[transition-state theory on r2SCAN+rVV10 (no better than guessing on published processes)] clean W(110) vs. a-Si3N4, σ(NH2) = 4.3 nm⁻², σ(NH) = 4.3 nm⁻², initial uptake of bis(ethylbenzene)molybdenum after the inhibitor butanal (100 Pa; a full layer wherever it stays), precursor at 10 Pa (remark: this method missed its lab check on sticking probabilities; first steps on ideal surfaces, not a film's selectivity; one patch of a glass that a learned potential made; the slab has a lower form; this approach missed its lab check on selectivity; uptake on Si3N4 is rough; uptake on W(110) may be too high): log10 of the uptake selectivity for W(110) over Si3N4 (ratio of rates) at 150 °C = -1.4, log10 of the uptake selectivity for W(110) over Si3N4 (ratio of rates) at 250 °C = -1.1, log10 of the uptake selectivity for W(110) over Si3N4 (ratio of rates) at 350 °C = -0.9